Formula & Symmetry & System & Functional & Remark & Result & experiment \\
\hline
trigonal Pb₂S₂SnTe & No. 164 & - & DFT (PBEsol) & - & elastic modulus C44 49.05 GPa; Voigt-Reuss-Hill Poisson ratio ν_VRH 0.259; longitudinal wave speed cL in a polycrystal 3.586 km/s; S-wave velocity of the polycrystalline material 2.046 km/s; Debye temperature from elastic constants 224.7 K & - \\
hexagonal Ga₃LaRu₂ & No. 191 & - & OFR2 & - & DOS within ~0.2 eV of EF 0.843 states/eV per atom & - \\
trigonal Au₂LaP₂Sr & No. 164 & uniaxial strain ∥ [11-20]: -3.6%, transverse dimensions constant & hybrid DFT (HSE06) & - & computed band gap 0.00 eV & - \\
K4SSe & R-3m & - & DFT (LDA) & doubtful: it includes the strain energy of another functional's geometry & ΔHf -1.15 eV atom⁻¹ & - \\
trigonal ordered Ta₀.₅Nb₀.₅SiC₂ & No. 156 & - & rVV10 & doubtful: the average over energy may be far from the value at the Fermi level itself, and can even change the other way & DOS within ~0.2 eV of EF 0.311 states/eV per atom & - \\
chalcopyrite MgP₂Si & No. 122 & uniaxial strain ε = -1% along [110] & hybrid DFT (HSE06) & - & computed direct band gap 2.044 eV & unstrained MgP2Si (chalcopyrite, I-42d): band gap = 2.03 eV (298 K, pseudodirect, E perpendicular to c, photoconductivity) \\
tetragonal Pd₆ScZr & No. 123 & - & hybrid DFT (HSE06) & - & DOS within ~0.2 eV of EF 0.146 states/eV per atom & - \\
InGa5Sb4As2 & P1 & - & DFT (PBEsol) & - & Debye temperature from elastic constants 257.5 K & - \\
tetragonal AlLiS₂ & No. 122 & - & PBEsol+SOC & - & computed band gap 3.41 eV & - \\
tetragonal Cl₄InNa & No. 82 & - & WC & - & computed band gap 3.66 eV & - \\
monoclinic O₄SiTi & No. 13 & - & r2SCAN+rVV10 & - & directionally averaged hole effective mass (harmonic mean) 1.597 mₑ & - \\
ZrRuFeSi & F-43m & - & DFT (r2SCAN) & - & computed direct band gap 0.671 eV & - \\